- GaN, complex formed by a H interstitial defect and a Ca substitutional on Ga (H_i–Ca_Ga), charge +1, spin 1/2, about C1 symmetry, nucleus: Ga with 4 N at 1.93 to 1.96 Å, 1.96 Å from the atom with the most spin: HSE06 C_Q(⁶⁹Ga) 21.9 MHz, quadrupolar asymmetry parameter η_Q 0.13, ∫(ρ↑ − ρ↓) dV over the atom's Voronoi cell -0.008 electrons, s contribution to the site's PAW-sphere spin magnetisation -0.006 electrons, p contribution to the site's PAW-sphere spin magnetisation -0.012 electrons, atomic d spin population ρ_d (PAW sphere) 0.009 electrons
- monoclinic Ga2O3, complex formed by a Li substitutional on Ga and a Hf substitutional on Ga (LiGa–HfGa), charge +1, spin 1, on the Ga site with 4 O at a mean 1.84 Å and the Ga site with 6 O at a mean 2.00 Å, about C1 symmetry, nucleus: Ga with 6 O at 1.93 to 2.06 Å, 2.01 Å from the atom with the most spin: DD-PBE0 on HSE06 geometries C_Q(⁶⁹Ga) 12.4 MHz, ∫(ρ↑ − ρ↓) dV over the atom's Voronoi cell -0.007 electrons